Formula & Symmetry & Method & Result \\
\hline
La2Ni3Si2 & P21/c & r²SCAN & interband ε2 (3 eV) 12; interband ε2 (5 eV) 7.4 \\
ZrRhSn & P$\bar{6}$2c & r²SCAN & interband ε2 (3 eV) 19; interband ε2 (5 eV) 11 \\
SrLa$_{2}$Rh$_{9}$ & R$\bar{3}$m & r²SCAN & interband ε2 (3 eV) 15; interband ε2 (5 eV) 8.0 \\
ZrAg$_{9}$ & C2/m & r²SCAN & interband ε2 (3 eV) 8.2; interband ε2 (5 eV) 5.4 \\
NbVMo$_{3}$ & Cmcm & r²SCAN & interband ε2 (0.5 eV) 72; interband ε2 (0.75 eV) 45; interband ε2 (1 eV) 38; interband ε2 (1.25 eV) 38; interband ε2 (1.5 eV) 34; interband ε2 (2 eV) 29 \\
Ta2P5 & Pnma & r²SCAN & interband ε2 (0.5 eV) 35; interband ε2 (0.75 eV) 17; interband ε2 (1 eV) 11; interband ε2 (1.25 eV) 9.7; interband ε2 (1.5 eV) 11; interband ε2 (2 eV) 14 \\
PdTi$_{3}$S$_{6}$ & P$\bar{3}$1c & r²SCAN & interband ε2 (3 eV) 10; interband ε2 (5 eV) 8.0 \\
Ni$_{3}$PS & P2$_{1}$/m & r²SCAN & interband ε2 (0.5 eV) 93; interband ε2 (0.75 eV) 46; interband ε2 (1 eV) 26; interband ε2 (1.25 eV) 21; interband ε2 (1.5 eV) 14; interband ε2 (2 eV) 11 \\
Sc$_{5}$Au$_{4}$Zn & P4/mmm & r²SCAN & interband ε2 (3 eV) 8.1; interband ε2 (5 eV) 7.6 \\
LuThPt$_{2}$ & Amm2 & r²SCAN & interband ε2 (0.5 eV) 78; interband ε2 (0.75 eV) 45; interband ε2 (1 eV) 28; interband ε2 (1.25 eV) 23; interband ε2 (1.5 eV) 17; interband ε2 (2 eV) 10 \\
Gd$_{2}$Mn$_{3}$Cu$_{9}$P$_{7}$ & P$\bar{6}$ & r²SCAN & interband ε2 (0.5 eV) 12; interband ε2 (0.75 eV) 12; interband ε2 (1 eV) 17; interband ε2 (1.25 eV) 20; interband ε2 (1.5 eV) 24; interband ε2 (2 eV) 21 \\
La4GeSbS2 & P2/m & r²SCAN+rVV10 & interband ε2 (0.5 eV) 2.7; interband ε2 (0.75 eV) 2.4; interband ε2 (1 eV) 5.5; interband ε2 (1.25 eV) 8.1; interband ε2 (1.5 eV) 9.0; interband ε2 (2 eV) 6.4 \\